r2SCAN+rVV10 run on short-circuited Ru(0001)/Pca2_1-HfO2(111)/Ru(0001) heterostructure, 6 cation planes thick, hcp Ru strained to fit the film, abrupt single-domain model, polarization counted from cubic fluorite, with 1/2 O removed and 1/2 F added for each outermost cation at its top interface, at the top electrode (remark: this method missed its lab check; includes any change in the interface's bonding) finished: change in the electron barrier on polarization switching (pointing away from the electrode minus toward it) = -0.34 eV, effective screening length = -0.042 Å
PBEsol on HSE06 geometries run on bixbyite indium oxide in Ia-3, Br_O center, charge +2, spin 1/2, about C1 symmetry, nucleus: In with 4 O at 2.05 to 2.13 Å and 1 Br at 2.48 Å, 2.54 Å from the atom with the most spin (remark: the isotropic part lacks core polarization) finished: isotropic ¹¹⁵In hyperfine coupling a = -11.2 MHz, axial ¹¹⁵In hyperfine coupling b (A∥ = a + 2b) = -1.38 MHz
DD-RSH-CAM run on wurtzite beryllium oxide in P6_3mc, Si_O center (remark: this charge state isn't settled) finished: displacement of the Si atom from the lattice site (charge +6) = 1.59 Å
HSE06 on r2SCAN geometries run on In-Ga-Zn oxide (amorphous, 4:2:3 metal atomic ratio), In atom (neighbours O at 2.06, 2.07, 2.11, 2.11 and 2.45 Å; nearest metal Zn at 3.19 Å; 5.25 Å from the defect) at an O vacancy holding one H (charge 0; as H on metal; the missing O was bonded to 3 In and 1 Zn; nearest metals In at 1.9 Å, In at 2.4 Å, Zn at 2.5 Å, In at 2.6 Å and Zn at 3.6 Å) (remark: a learned potential made the glass; it may ionize in a larger cell; this form is never the stable one in HSE06) finished: net s spin on the atom (in its PAW sphere) = 0.006 electrons, net p spin on the atom (in its PAW sphere) = 0.002 electrons, net d spin on the atom (in its PAW sphere) = 0.000 electrons
HSE06+D3(BJ) run on F-decorated V_O near the interface between amorphous SiO2 and monolayer MoS2, z = 1.8 Å into amorphous SiO2, with z = 0 at interface 1 (remark: one site in one model; one charge is only metastable; includes a wider rearrangement of the stack; this method missed its lab check) finished: transition level above valence band of monolayer MoS2 (0/-1) = 2.60 eV
PBEsol run on Al in Fm-3m, kink in the A step (close-packed, with a square microfacet) on the (111) surface, unreconstructed, from the vicinal (15 13 23) surface with kinks 12.8 Å apart and terraces 9.3 Å wide, for the Al atom with 11 neighbours within 3.41 Å finished: outward displacement from the bulk site (normal to the vicinal surface) = 0.06 Å, mean change in its bond lengths from the bulk = 0.2 %
HISS + transition-state theory with a kT/h prefactor run on non-defective Ga–O bond near the interface of amorphous SiO2 on the β-Ga2O3(-201) surface, 0.0 Å into the β-Ga2O3 from interface 1, total charge 0, reaction: Ga-O + HCl → Ga-Cl + H-O (remark: one path at one site in one model; the bonds that change differ from those named; not checked against measurements) finished: log10 of the zero-point-corrected forward rate per second (at 125 °C) = -4.8, log10 of the zero-point-corrected forward rate per second (at 400 °C) = 2.7, log10 of the zero-point-corrected reverse rate per second (at 125 °C) = -6.8, log10 of the zero-point-corrected reverse rate per second (at 400 °C) = 1.5
HSE06-D3(BJ)//r2SCAN+rVV10 with a CCSD(T) cluster correction run on single-silanol-terminated (101) surface of α-cristobalite SiO2 with a hydroxyl density of 4.9 nm⁻², etch step (*O)SiF(CH3)2 + HCl(g) → *OH + SiClF(CH3)2(g) (HCl breaking the last Si-O back bond), simulation box with 1.63 nm² in-plane area (remark: r2SCAN+rVV10 missed its lab check on barriers) finished: activation barrier (from the adsorbed state) = 1.37 eV, transition-state energy (relative to the separated reactants) = 0.99 eV, reverse barrier (from the adsorbed products) = 0.92 eV
rev-vdW-DF2//r2SCAN+rVV10 run on hydroxylated α-Al2O3(0001), with 15.3 bridging OH per nm², reaction O-H* + ZrI4 → O-ZrI3* + HI (first ligand exchange), 1.37 nm² cell (remark: not checked against measurements) finished: adsorption energy before reaction (negative if bound) = -2.65 eV, reaction energy (from the separated reactants to the separated products) = -1.26 eV, reaction energy (from the separated reactants to the separated products, at the best site found) = -1.87 eV, reaction energy (from the separated reactants to the adsorbed products, before desorption) = -1.73 eV, desorption energy of the gaseous product = 0.47 eV
PBEsol run on Ca/Mo-codoped HfO2 in the antipolar Pbca phase, 3.12 cation% Ca and 3.12 cation% Mo, zero stress, one Hf30CaMoO64 special quasirandom structure (SQS) (remark: not checked against measurements) finished: shortest edge of the pseudocubic cell = 4.994 Å, middle edge of the pseudocubic cell = 5.052 Å, longest edge of the pseudocubic cell = 5.219 Å
HSE06 band edges on the r2SCAN+rVV10 line-up run on short-circuited bottom SrRuO3(001) (SrO-terminated) / tetragonal P4mm BaTiO3(001) / top Ag(001) capacitor, 17 cation planes terminated by TiO2, cubic perovskite SrRuO3 and fcc Ag electrodes strained to the film, abrupt, single domain, P pointing away from the top electrode (remark: this method missed its lab check; sensitive to spin; carriers spilled into the film in r2SCAN+rVV10, so barriers and fields reflect a pinned band edge, not the interface) finished: electron barrier (interface that the polarization points away from) = 0.35 eV, electron barrier (interface that the polarization points toward) = 0.52 eV, hole barrier (interface that the polarization points away from) = 2.99 eV, hole barrier (interface that the polarization points toward) = 2.81 eV
rev-vdW-DF2 run on Rh(111) (clean surface), ordered monolayer of the carboxylic acid C12H25NO2 (R-COOH → RCOO* + ½ H2, R = 11-aminoundecyl) (remark: this kind of calculation missed its lab check) finished: packing density with the lowest energy per molecule (out of 4.02, 4.6 and 5.36) = 4.02 molecules/nm²
PBEsol ΔSCF on HSE06 geometries run on film of SiO2 on (110) Si0.75Ge0.25 fully strained to Si, O atom (bonded to 2 Si at 1.64 Å with an angle of 123°; 2.7 Å from the defect's centre; 3.6 Å into the amorphous SiO2 from the interface) at a Si dangling bond (backed by three O) with added OH (charge 0; 4.5 Å into the amorphous SiO2 from the interface) in a stack (remark: atoms' shifts narrowly missed their lab check; one small model of the interface) finished: core-level O 1s binding-energy shift (relative to the mean line inside the amorphous SiO2 without the defect) = 0.14 eV, initial-state part of the O 1s shift (relative to the mean line inside the amorphous SiO2 without the defect) = 0.37 eV, final-state (screening) part of the O 1s shift (relative to the mean line inside the amorphous SiO2 without the defect) = -0.23 eV
PBEsol with a finer k-mesh on r2SCAN+rVV10 geometries run on metal–ferroelectric–metal stack (P4mm PbTiO3 (001) film, NiAl (001) electrodes with Ni termination, short-circuited), 16 cation planes thick, ending in TiO2 below and PbO above, CsCl-type NiAl strained to fit the film, abrupt single-domain model, at the top electrode (remark: the same calculation in r2SCAN+rVV10 missed its lab check; carriers spilled into the film in r2SCAN+rVV10, so barriers and fields reflect a pinned band edge, not the interface; includes any change in the interface's bonding) finished: change in the electron barrier on polarization switching (pointing away from the electrode minus toward it) = 0.43 eV
harmonic transition-state theory on rev-vdW-DF2 run on CH2CHCH(ads) → CH2CHC(ads) + H(ads) on the Pt(111) surface (remark: this method missed its lab check on barriers) finished: log10 of the forward rate constant in s⁻¹ (200 °C) = 9.1, log10 of the forward rate constant in s⁻¹ (300 °C) = 9.9, log10 of the forward rate constant in s⁻¹ (400 °C) = 10.4, log10 of the backward rate constant in s⁻¹ (300 °C, per site at unit coverages) = 7.6
PBE0-D3(BJ)/SMD//B3LYP-D4 run on attack of HF in water that breaks the Si-Si bond of Si(OH)3-Si(SiH3)(GeH3)2 (a model cluster for SiGe), 3 added explicit waters, c(etchant) = 1 mol/L, along the associative path (remark: this method missed its lab check; in ωB97M-V/SMD it lies below a neighboring minimum, so is no barrier from that side) finished: Gibbs energy of the third transition state relative to the separated reactants (H transfer, 25 °C) = 33.1 kJ/mol
rev-vdW-DF2 run on solid Nd(C12H22NO2)3 (C12H22NO2 has SMILES CCC(C=C([O-])C(C)(C)C)=NCCOC), molecular crystal, SG P-1, 2 f.u./primitive cell (remark: this method missed its lab check on differences between like compounds) finished: change in zero-point energy on sublimation = -0.8 kJ/mol
r2SCAN+rVV10 run on wurtzite-type AlN with magnesium substituted on 8.33% and silicon on 8.33% of the cation sites, (0001) film with ε_xx = ε_yy = -3% in the film plane, one Al40Mg4Si4N48 SQS supercell, all dipoles reversed together via the layered hexagonal structure finished: volume per cation site (at the transition state) = 18.45 Å³, c/a ratio (at the transition state) = 1.553, calculated band gap (at the transition state) = 4.0 eV
PBEsol on HSE06 geometries run on cubic diamond (carbon), W_C center, charge +1, spin 1/2, about D2d symmetry, nucleus: C with 4 C at 1.50 to 1.56 Å, 2.61 Å from the atom with the most spin, mean of 8 alike finished: isotropic ¹³C hyperfine coupling a = 34.8 MHz, axial ¹³C hyperfine coupling b (A∥ = a + 2b) = 2.44 MHz, net spin on the atom (in its Voronoi cell) = 0.020 electrons
rev-vdW-DF2 run on H2O adsorbed on Ru(0001) precovered with 1.3 dmbd per nm², 1.59 nm² cell, dmbd: 2,3-dimethylbutadiene (remark: this method missed its lab check on clean surfaces) finished: adsorption energy (negative if bound) = -0.57 eV
DD-r2SCAN run on 2H-aluminum nitride, Mo_Al center, spin state with total moment 3 μB for defect charge 0 and 4 μB for defect charge -1, metastable form of the defect at charge 0 finished: mass-weighted displacement ΔQ between the charge states (0/-1) = 1.65 amu^½ Å, largest displacement of an atom between the charge states (0/-1) = 0.14 Å
PBEsol run on 2H-molybdenum disulfide, F_S-N_S, 2H polytype, at the measured lattice, charge -1, Cs symmetry, local vibrational mode: the 3rd highest of 5 finished: harmonic wavenumber = 555 cm-1
PBEsol ΔSCF on r2SCAN+rVV10 geometries run on am-Ta2O5 with a surface OH concentration of 4.7 per nm², O atom (bonded to H and C, and to Ta of the surface) of intact adsorbed MeOH, at a coverage of 0.79/nm² (remark: not checked against measurements; one small patch, and a learned potential made the glass; the surface is metastable, as it has a lower form) finished: core-level O 1s binding-energy shift (relative to O bonded to H and C in gaseous MeOH) = -0.39 eV
optB86b-vdW on r2SCAN geometries run on WC in P-6m2, Sn migration by the vacancy mechanism, on C's site, paired with a vacancy of C (remark: not checked against measurements) finished: solute-vacancy binding energy (positive if they attract) = 0.40 eV